| Compound | System | Theory | Remark | Transition level above valence band of Si (+2/+1) [eV] |
|---|---|---|---|---|
| a Si vacancy near the interface of SiO2 on Si(001) (model 3) | 4.9 Å into the Si from interface 1, at a site bonded to 4 Si | r2SCAN | one site in one model; one charge is only metastable; the same calculation in HSE06 missed its lab check | -0.29 |